Computed values

ωB97X gives ordered Ag₂Si₀.₅Ge₀.₅S₃ in P2₁ (remark: doubtful: it includes the strain energy of another functional's geometry) an energy relative to the composition-weighted average of Ag₂SiS₃ and Ag₂GeS₃ in their P21/c forms of 0.877 meV per atom.